DFT-r2SCAN run on Cu7YO12 (space group Im-3), at 300 K finished: median free path (heat carriers) = 79 nm, median speed (heat carriers) = 3.8 km/s, median lifetime (heat carriers) = 21 ps
r2SCAN+rVV10 run on C20H13N3OS (space group P-1) finished: mean Bader charge (H) = 0.05 e